Calculations on a Si DB backed by three Si atoms near the Si(001)/HfO2 interface (0.7 Å into the Si from interface 2, the lower (001) face of Si against HfO2, total charge 0, reaction: Si-H + NH3 → Si-NH2 + H2) with r2SCAN+rVV10 + transition-state theory with a kT/h prefactor (remark: one path at one site in one model; an end point may not be fully relaxed; more than one step, with one saddle converged; the products have a lower arrangement; not checked against measurements) yield a log10 of the backward rate constant in s⁻¹, including ZPE correction, at 125 °C of -2.4 and a log10 of the backward rate constant in s⁻¹, including ZPE correction, at 400 °C of 4.1. With r2SCAN+rVV10 + transition-state theory with a kT/h prefactor, we obtain for an O vacancy near the interface of amorphous SiO2 on rutile SnO2(101) (1.9 Å into the rutile SnO2 from interface 1, total charge 0, reaction: the O vacancy + H2 → 2 H on its cations) (remark: one path at one site in one model; the H2 is bound to the site; not checked against measurements) a log10 of the backward rate constant in s⁻¹, including ZPE correction, at 125 °C of -5.8 and a log10 of the backward rate constant in s⁻¹, including ZPE correction, at 400 °C of 2.1.